NbOI2-type monolayer of NbOCl2 in its polar form, doped by two symmetric gates, carriers at 300 K, atoms held fixed; r2SCAN+rVV10 (remark: not checked against measurements; rough if the carriers fill a light pocket); Fermi level measured upward from the valence band edge for a 2D hole concentration of 10×10¹³ cm⁻²: 16 meV; Fermi level measured upward from the valence band edge for a 2D hole concentration of 3×10¹³ cm⁻²: 54 meV; Fermi level measured upward from the valence band edge for a 2D hole concentration of 1×10¹³ cm⁻²: 83 meV; Fermi energy measured from the conduction band edge at a sheet electron density of 1×10¹³ cm⁻²: 17 meV; Fermi energy measured from the conduction band edge at a sheet electron density of 3×10¹³ cm⁻²: 77 meV